harmonic transition-state theory on optB88-vdW//rev-vdW-DF2 predicts that CH3OH* → CH3* + OH* on Al-terminated θ-CuAl2(001) (remark: the same calculation in rev-vdW-DF2 missed its lab check on barriers) has a log10 of the forward rate constant in s⁻¹ (200 °C) of 4.5, a log10 of the forward rate constant in s⁻¹ (300 °C) of 6.3, a log10 of the forward rate constant in s⁻¹ (400 °C) of 7.6, a log10 of the backward rate constant in s⁻¹ (300 °C, per site at unit coverages) of -10.5 and a log10 of the reaction probability per collision from the gas (300 °C) of -3.1.
r2SCAN+rVV10 predicts that the reaction C4H9S* + H2O → BuSH + OH* at a full inhibitor layer of butanethiol (bound by BuSH + OH* → C4H9S* + H2O; 5.6 per nm²) on Cu2O(100) with 5.6 bridging OH/nm² (model of native copper oxide) (1.43 nm² surface unit cell) has a Bader charge of the reacting S atom at the transition state of -0.32 e, a Bader charge of the reacting O atom at the transition state of -1.16 e and a Bader charge of the reacting H atom at the transition state of 0.32 e.
HSE06 on r2SCAN geometries gives the I2 stacking fault on (0001) in CdS (space group P63mc) (εxx = εyy = −2%, with x and y in the plane) a step in an electron's potential energy across the fault (going towards the cation face) of -0.053 eV.
rev-vdW-DF2//r2SCAN+rVV10 predicts that the reaction GaCl3(g) → GaCl2* + Cl* (dissociative adsorption; GaCl2 goes to the N rest atom and Cl to the Ga adatom) at an adatom and the nearest rest atom (bare Ga and bare N) on clean GaN(000-1)-(2×2) with Ga adatoms (surface cell area 1.05 nm²) (remark: not checked against measurements) has an adsorption energy before reaction (negative if bound) of -3.91 eV and a reaction energy (from the separated reactants to the product) of -3.95 eV.
HSE06 on r2SCAN+rVV10 geometries gives polar orthorhombic (Pca21) HfO2 with Sr on 3.12% of the cation sites and compensating vacancies on 1.56% of the O sites ((001) film at +1% biaxial strain, one quasi-random Hf31SrO63 cell, lowest unconstrained path found for polarization reversal in 32 formula units) (remark: not checked against measurements) a switching barrier of 19.9 meV per formula unit.
r2SCAN+rVV10 predicts that one HCl molecule in organosilicate glass (SiCOH) with 25% of its bridges as Si-CH2-Si (Si32C16O48H32 model) (at rest in the deepest energy well of a single cell, centered 3.13 Å from the closest atom of the undisturbed matrix, with a closest contact of 1.82 Å between H and O) (remark: the glass is a bond-switching model) has a Bader charge of the molecule of -0.04 e, a bond length in the molecule of 1.307 Å, a largest displacement of an atom of the glass of 0.04 Å and a strain energy of the glass of 0.03 eV.
DFT-PBEsol gives a 3-atom Cu nanocluster on β-Si3N4(10-10) whose surface holds 4.5 NH2 and 4.5 NH per nm² (non-reacted adsorption configuration) (remark: the same calculation in r2SCAN+rVV10 missed its lab check; may include a change of the surface itself) an energy of the heaped or upright form less the flat-lying form of -0.12 eV.
r2SCAN + T-matrix and Boltzmann transport gives a K_{Si} center in 3C-SiC (charge state +1, 2 unpaired electrons, free-carrier scattering neglected, defect concentration 1 × 10²⁰ cm⁻³) (remark: this method missed its lab check on dopants that give free carriers; the defect's scattering is probably a little low; leaves out scattering by the defect's spin or reorientation; may not be converged in the phonon mesh) a lattice thermal conductivity at 300 K (with only the defect's force-constant change) of 211 W/(m K).
r2SCAN on r2SCAN+rVV10 geometries predicts that a freestanding (010)-oriented antipolar Pbca Hf0.5Zr0.5O2 thin film with a thickness of 6 cation layers (orientation given in the axes of a 10.0 × 5.2 × 5.1 Å cell, Hf planes alternating with Zr planes, 2 H2O per surface, in-plane cell area 51 Å²) (remark: not checked against measurements) has an energy relative to the bulk monoclinic (P21/c) phase and free H2O at 0 K of 151.7 meV per cation and an energy of the crystal that it was cut from relative to the bulk monoclinic (P21/c) phase of 40.9 meV per cation.
PBEsol at r2SCAN's lattice gives a H_{i} center in anatase TiO2 (space group I41/amd) (charge +1, Cs symmetry, local vibrational mode: the 2nd highest of 2, a bend or wag of H across its bond to O) (remark: may lie within the host's longitudinal optical band) a harmonic wavenumber of 866 cm-1.
r2SCAN+rVV10 predicts that the reaction Ga-O + H2 → Ga-H + H-O of one molecule with one Ga-O bond in glassy InGaZnO4 (at one 2.11 Å bond picked as typical, with the attacked Ga bonded to 5 O, and the leaving O to 1 Zn, 2 In and 1 Ga at angles of 98°, 110° and 139° to the bond, before the molecule comes) (remark: a learned potential made the glass) has a Bader charge of the attacked Ga of 1.94 e and a Bader charge of the leaving O of -1.28 e.
LAK on r2SCAN geometries gives an O atom (neighbours Ga at 1.87 Å (which has 4 O), Zn at 2.12 Å (4 O), Zn at 2.12 Å (4 O), In at 2.39 Å (6 O); 3.96 Å from the defect) at an O vacancy holding one H (charge +1; as H on metal; the missing O was bonded to 2 In and 2 Zn; nearest metals In at 1.9 Å, Zn at 2.5 Å, In at 2.6 Å, Zn at 3.0 Å and Zn at 3.4 Å) in amorphous In-Ga-Zn-O (In:Ga:Zn = 1:1:2) (remark: such values missed their lab check; a learned potential made the glass) a quadrupole coupling C_Q of ¹⁷O of 3.15 MHz and a field-gradient asymmetry η of 0.24.
DFT-r2SCAN predicts that Si at the Σ9 symmetric tilt boundary with GB plane (114) and tilt axis [1-10] in bcc Mo (solute coverage of one atom per 0.84 nm²) (remark: this method missed its lab check) has a segregation energy from a substitutional site in bulk Mo (negative if bound) (most stable site) of -1.32 eV.
r2SCAN + T-matrix and Boltzmann transport gives a Zr_{Al} center in B3 AlP (defect charge +1, carrier-phonon scattering not included) (remark: this method missed its lab check on dopants that give free carriers; the defect's scattering is probably a little low) a threshold defect concentration (lowering the lattice thermal conductivity at 300 K by 10%) of 2.9e+18 cm⁻³ and a threshold defect concentration (lowering the lattice thermal conductivity at 300 K by 50%) of 5.9e+19 cm⁻³.
DFT-r2SCAN predicts that an O atom (bonded to 1 In and 2 Ga; 3.28 Å from the defect) at interstitial H (charge -1; as a hydroxyl; nearest metals Zn at 2.5 Å, Zn at 2.5 Å, In at 2.6 Å, In at 2.9 Å and In at 3.0 Å) in amorphous In-Ga-Zn-O (In:Ga:Zn = 4:2:3) (remark: such values missed their lab check; a learned potential made the glass; it may ionize in a larger cell; metals trap two of the electrons, and in HSE06 such forms are almost never as stable as charge +1) has a quadrupole coupling C_Q of ¹⁷O of 4.93 MHz and a field-gradient asymmetry η of 0.13.
RPBE+D4 predicts that interstitial H at the coincidence interface of tetragonal MoSi2(110) with two sheets of graphene (one solute atom per 0.71 nm², matched at 4:13 surface cells, rotated by 13.9°, graphene strained by 2.1% and 1.8%) (remark: the same calculation in r2SCAN missed its lab check; an idealized interface, with no sites tried inside the graphene) has a Rice-Wang change in the work of separation per solute atom (negative if embrittling) (solute on the graphene fracture surface) of 1.46 eV.